Calculated properties

Q: What does ωB97M-V//r²SCAN+rVV10 give for the reaction O-ZnCl* + Sb(SiMe3)3 → O-Zn(Sb(SiMe3)2)* + SiMe3Cl (ligand swap with a co-reactant; following O-H* + ZnCl2 → O-ZnCl* + HCl; the grafted Zn is bonded to one O and one OH of the surface) on hydroxylated α-cristobalite SiO2(101) with 4.9 single silanols per nm² (cell cross-section 1.63 nm² parallel to the surface) (remark: not checked against measurements; a lower path may exist)?
A: The activation energy with respect to the adsorbed reactant is 1.52 eV, the TS energy vs. separated reactants is -0.07 eV and the reverse reaction barrier relative to the adsorbed product state is 1.22 eV.

Q: What does r²SCAN+rVV10 give for the etch step (*Ge)2GeI2 + I(g) → (*Ge)GeI3 + *Ge• (I• breaking the Ge-Ge back bond; once the site has reacted with 1 HI) on Ge(100) 2×1 with both atoms of every dimer bearing one H (simulation cell with a 1.28 nm² cross-section parallel to the surface) (remark: this method missed its lab check on barriers; a structure isn't fully relaxed; its electronic state is in doubt; semilocal DFT tends to lower or remove radicals' barriers; the saddle may be that of another motion)?
A: The activation energy from an intermediate is 0.12 eV, the reverse barrier is 0.29 eV and the overall energy barrier (largest energy rise from any state to any later state) is 0.12 eV.

Q: What does RPBE//r²SCAN+rVV10 give for the reaction N-H* + Mn(EtCp)2 → N-Mn(EtCp)* + EtCpH (first ligand exchange) on β-Si3N4(0001) terminated with 6.0 NH2 and 6.0 NH groups per nm² (cell cross-section 1.50 nm² parallel to the surface) (remark: r2SCAN+rVV10 missed its lab check on barriers; a higher saddle may lie on the way; a spin crossing wasn't calculated)?
A: The activation energy with respect to the adsorbed reactant is 2.32 eV and the reverse reaction barrier relative to the adsorbed product state is 0.53 eV.